compound & space group & case & measured & method & result \\
\hline
antimony telluride & R$\bar{3}$m, #166 & - & a = 4.264, c = 30.453 Å (tetradymite type), density 6.5 g/cm³ (300 K) & PBE+D3(BJ) & unit-cell edge length a 4.274 Å; unit cell dimension c 29.82 Å; density ρ 6.613 g/cm^3; average distance from each atom to its closest neighbor 3.035 Å; average interlayer spacing 9.941 Å \\
Li$_2$VO$_3$(010) surface & Cc, #9 & thickness t = 4.2 Å & - & DFT (PBE) & largest single-site spin moment (m$_{max}$) 0.667 μ_B \\